Calculated properties

Within phonons alone in r²SCAN, at 300 K, ZrTi2SnN (Cmcm) is found to have an electron mean free path λ at 300 K (r2SCAN) of 4.9 nm. intermetallic CoPt3Bi8 (P2/m, #10) was studied in phonons alone in r²SCAN, at 300 K, where its electron mean free path λ at 300 K (r2SCAN) equals 13.6 nm. Zr2Ta2C3 (C2/m) was studied in phonons alone in r²SCAN, at 300 K, where its electron mean free path λ at 300 K (r2SCAN) equals 9.4 nm. intermetallic KAu3In4 (C2/m, #12) was studied in phonons alone in r²SCAN, at 300 K, where its electron mean free path λ at 300 K (r2SCAN) equals 5.2 nm. Within phonons alone in r²SCAN, at 300 K, CaZn5 (P6/mmm) is found to have an electron mean free path λ at 300 K (r2SCAN) of 10.9 nm. intermetallic NbRh2 (Cmmm, #65) was studied in phonons alone in r²SCAN, at 300 K, where its electron mean free path λ at 300 K (r2SCAN) equals 7.9 nm. Within phonons alone in r²SCAN, at 300 K, Mg2Cu3Zn (P63/mmc) is found to have an electron mean free path λ at 300 K (r2SCAN) of 14.3 nm. the mercury indium telluride HgIn4Te3 (P2/c, #13) was studied in phonons alone in r²SCAN, at 300 K, where its electron mean free path λ at 300 K (r2SCAN) equals 3.4 nm. the nickel palladium telluride NiPd2Te2 (Ibam, #72) was studied in phonons alone in r²SCAN, at 300 K, where its electron mean free path λ at 300 K (r2SCAN) equals 5.1 nm. Within phonons alone in r²SCAN, at 300 K, Ta2N (P-31m) is found to have an electron mean free path λ at 300 K (r2SCAN) of 6.1 nm. Within phonons alone in r²SCAN, at 300 K, Rh4ZnSi2 (I4/mmm) is found to have an electron mean free path λ at 300 K (r2SCAN) of 13.4 nm. Within phonons alone in r²SCAN, at 300 K, the hafnium aluminum carbide Hf4AlC3 (P6_3/mmc, #194) is found to have an electron mean free path λ at 300 K (r2SCAN) of 15.2 nm.